{"formula": "ordered GaTe0.5Se0.5", "sg": "No. 156", "case": "freestanding sheet, N = 3 layers", "xc": "PBE+D3+SOC", "remark": "doubtful", "E_vac − E_CBM [eV]": 4.36}
{"formula": "zinc-blende AlAs(110)", "sg": "No. 216", "case": "film thickness 4.0 Å", "xc": "HSE06 hybrid DFT", "E_vac − E_CBM [eV]": 3.43, "experimental value": "AlAs (F-43m): electron affinity 3.5 eV (300 K)"}